First-principles data

1. adsorbate-free hexagonal La₂O₃(0001), etch step HCl(g) → Cl (on 2 La) + H (on 1 O), with the surface's La-O formed (HCl splitting its H-Cl bond, starting over La and O), 1.20 nm² cell: r2SCAN+rVV10 ΔE_ZPE for forming the product from the separated reactants 0.12 eV
2. InAs (111)B (clean, 2x2 reconstruction), reaction In(CH3)3(g) → In(CH3)2* + CH3* (dissociative adsorption) at two atoms of one trimer (bare As and bare As), 1.92 nm² cell: r2SCAN+rVV10 (remark: other bonds change too) difference in zero-point energy between the product and the separated reactants (product minus reactants) 0.10 eV
3. Zn₂SiO₄ in the amorphous state, reaction Zn-O + HCl → Zn-Cl + H-O of one molecule with one Zn-O bond, at one 2 Å bond picked as typical, with the attacked Zn bonded to 5 O, and the leaving O to 4 Zn at angles of 87°, 119° and 126° to the bond: r2SCAN+rVV10 (remark: a learned potential made the glass; other bonds change too; the molecule falls apart with no barrier; includes a lasting rearrangement of the glass) zero-point vibrational energy correction to the reaction energy (isolated molecule and bare glass as reactants) 0.18 eV
4. β-Si3N4(10-10) with 4.5 NH2 and 4.5 NH per nm², etch step (*N)SiF3 + HF(g) + HF(g) → *NH + HF(g) + SiF4(g) (HF breaking the last Si-N back bond, with a second HF as the proton's relay; once the site has reacted with 2 HF; the site also has a dative bond to *NH2), 1.32 nm² cell: r2SCAN+rVV10 ZPE correction to the reaction energy (separated reactants → separated products) 0.03 eV
5. TiSi₂O₆ in the amorphous state, reaction Ti-O + NH3 → Ti-NH2 + H-O of one molecule with one Ti-O bond, at one 1.82 Å bond picked for a low transition state, with the attacked Ti bonded to 4 O, and the leaving O to 2 Ti at an angle of 131° to the bond: r2SCAN+rVV10 (remark: a learned potential made the glass; other bonds change too) zero-point vibrational energy correction to the reaction energy (isolated molecule and bare glass as reactants) 0.06 eV
6. H-terminated Ge(111) (one H per surface Ge atom), etch step (*Ge)2GeF2 + F2(g) → (*Ge)GeF3 + *GeF (F2 breaking the Ge-Ge back bond; once the site has reacted with 1 HF), 1.25 nm² cell: r2SCAN+rVV10 (remark: a ligand bridges two atoms, which the equation doesn't show; other bonds change too) ΔE_ZPE for forming the product from the separated reactants 0.03 eV
7. Sc₂O₃ (bixbyite), (111) surface, no adsorbates, ligand transfer O* + CCl4 → O-CCl3* + Cl*, which hands Cl to a top Sc atom (originally bonded to 5 O), 1.67 nm² cell: r2SCAN+rVV10 (remark: the ligand ends on another atom) reaction ZPE change, ΔZPE_rxn (product minus separated reactants) 0.04 eV
8. InF3(01-12), ligand transfer F* + AlCl(CH3)2 → Cl* + AlF(CH3)2, which hands Cl to a top In atom (originally bonded to 6 F; already with 2 Cl in place of as many F), 1.17 nm² cell: r2SCAN+rVV10 (remark: the ligand ends on another atom) ZPE correction to the reaction energy (separated reactants → separated products) 0.00 eV
9. bare Ta(110), reaction Cl* + AlMe2* → AlMe2Cl (ligand's removal by a reducing agent's fragment; following AlMe2Cl → AlMe2* + Cl*; the grafted Al is bonded to four Ta of the surface), 1.23 nm² cell: r2SCAN+rVV10 (remark: the starting surface has a lower form) change in the reaction energy on including ZPE, with the products fully separated -0.01 eV
10. H-terminated Si(110) (one H per surface Si atom), etch step (*Si)(*SiH)SiF2 + F2(g) → (*SiH)SiF3 + *SiF (F2 breaking the Si-Si back bond; once the site has reacted with 1 HF), 1.25 nm² cell: r2SCAN+rVV10 ΔE_ZPE for forming the product from the separated reactants 0.09 eV
11. bare rutile SnO2(110), etch step *SnCl2 + HCl(g) → *SnCl2-Cl + H (on 1 O) (HCl splitting its H-Cl bond; once the site has reacted with 2 HCl), 1.29 nm² cell: r2SCAN+rVV10 (remark: a surface atom is also pulled from its site; other bonds change too; sensitive to the slab's thickness; the product isn't quite the equation's) ΔE_ZPE for forming the product from the separated reactants 0.14 eV
12. Ta₃N₅ in the amorphous state, reaction Ta-N + HCl → Ta-Cl + H-N of one molecule with one Ta-N bond, at one 1.94 Å bond picked for a low product, with the attacked Ta bonded to 5 N, and the leaving N to 3 Ta at angles of 100° and 102° to the bond: r2SCAN+rVV10 (remark: a learned potential made the glass; other bonds change too; the molecule falls apart with no barrier; the attacked bond doesn't fully break) zero-point vibrational energy correction to the reaction energy (isolated molecule and bare glass as reactants) 0.15 eV
13. GaF3(01-12) with one added GaF3 unit, ligand transfer F* + HCl → Cl* + HF, which hands Cl to the added Ga atom (originally bonded to 6 F), 2.01 nm² cell: r2SCAN+rVV10 (remark: a surface atom is also pulled from its site; the product has a lower form) ZPE correction to the reaction energy (separated reactants → separated products) 0.01 eV
14. (101) face of α-cristobalite (SiO₂) bearing 4.9 single silanols (≡Si–OH) per square nanometre, reaction O-AlMe(OiPr)* + OH → O-AlMe(OCMe2)* + H2O (hydrogen abstraction by a radical; following O-H* + AlMe2(OiPr) → O-AlMe(OiPr)* + CH4; the grafted Al is bonded to one O and one OH of the surface), 1.63 nm² cell: r2SCAN+rVV10 ZPE correction to the reaction energy from separated reactants to separated products -0.04 eV
15. hydroxylated bixbyite In2O3(111), with 3.4 bridging OH per nm², reaction O-H* + SiH2Cl2 → O-SiH2Cl* + HCl (first ligand exchange), 1.78 nm² cell: r2SCAN+rVV10 (remark: other bonds change too) ZPE correction to the reaction energy from separated reactants to separated products -0.08 eV
16. GaN(101̄0) clean surface, reaction H2O → OH* + H* (dissociative adsorption), 0.99 nm² cell: r2SCAN+rVV10 difference in zero-point energy between the product and the separated reactants (product minus reactants) 0.10 eV